Mg30AlVO32 in P4/mmm was studied in r²SCAN+U, where its field gradient Vzz (Al) equals -4.73 ×10²¹ V/m², its field gradient's asymmetry (Al) equals 0.00, its quadrupole coupling size (Al) equals 16.8 MHz, its highest NQR line (Al) equals 5.03 MHz, its field gradient Vzz (V) equals 0.85 ×10²¹ V/m² and its field gradient's asymmetry (V) equals 0.00.
CsLiZnCl<sub>4</sub> in P2<sub>1</sub>/m, no. 11 was studied in r²SCAN+rVV10, where its energy above hull equals 29 meV/atom, its cohesive energy equals 3.25 eV/atom and its density equals 3.14 g/cm³.